Simulation summary

| Compound | Symmetry | Case | Method | Remark | Result |
|---|---|---|---|---|---|
| ScNbVMo | Pm | +1.5% uniaxial strain along [100] | vdW-DF-cx | - | DOS within ~0.2 eV of E_F 1.291 states/eV per atom; average v_F 2.814 10⁵ m/s |
| rhombohedral RuNi3Si4 | R3, rhombohedral | - | SevenNet-0 (machine-learned potential) | without LO-TO splitting | highest-frequency Γ mode without LO–TO splitting 340 cm^-1 |
| monoclinic Cd2MnTe3 | Cm, monoclinic | uniaxially strained by +3% along [010] | PBEsol+U | - | net magnetic moment μ 0.0 μB/atom |
| tetragonal SnSi3 | P-4m2, tetragonal | (001) biaxial strain, ε = -3% | GFN1-xTB (tight binding) | - | strain energy 14.76 meV atom⁻¹; half-trace of the in-plane stress tensor (compression negative) -3.359 GPa |
| rhombohedral Ti3TaCo8 | R3m, rhombohedral | - | MS2 | doubtful | net magnetic moment μ 0.5 μB/atom |
| BeY2As2Te | P-6m2 | - | SevenNet-l3i5 (machine-learned potential) | without LO-TO splitting | highest-frequency Γ mode without LO–TO splitting 989 cm^-1 |
| monoclinic CdZnW2O8 | P2, monoclinic | +2.4% [100] uniaxial strain, lateral dimensions fixed | PBE | - | hole conductivity effective mass (directional harmonic mean) 2.342 mₑ; strain energy 3.842 meV atom⁻¹; stress along the uniaxial loading direction (positive for tension) 4.074 GPa |
| MnFe3B4 | Pm | - | MACE-MPA-0 (machine-learned potential) | - | isotropic shear modulus μ (Hill approximation) 162.3 GPa; aggregate Young's modulus Y (VRH) 391.1 GPa; ν_VRH 0.205; polycrystalline P-wave velocity 7.862 km/s; aggregate shear-wave velocity V_S 4.792 km/s; Θ_D (elastic) 794.5 K |
| Si5CGe4 | R3m | +3% uniaxial strain along [1-100] | PET-OMAD-S (machine-learned potential) | - | strain energy 6.292 meV atom⁻¹; stress along the uniaxial loading direction (positive for tension) 3.440 GPa |
| BaAl2NbO6 | R32 | - | PBEsol | - | crystal density 5.836 g cm⁻³; mean distance to the closest neighbouring atom 1.979 angstrom; unit cell dimension a 5.326 angstrom; length of lattice vector c 13.21 angstrom |
| hexagonal MgCo6Ge6 | P6/mmm, hexagonal | (10-10) biaxial strain, ε = -0.5% | PBE | - | DOS within ~0.4 eV of E_F 0.582 states/eV per atom; strain energy 0.681 meV atom⁻¹; half-trace of the in-plane stress tensor (compression negative) -1.824 GPa |
| trigonal SnP | P-3m1, trigonal | - | PET-MAD-S 1.6 (machine-learned potential) | - | C44 24.75 GPa; ν_VRH 0.312; polycrystalline P-wave velocity 3.608 km/s; aggregate shear-wave velocity V_S 1.888 km/s; Θ_D (elastic) 213.6 K |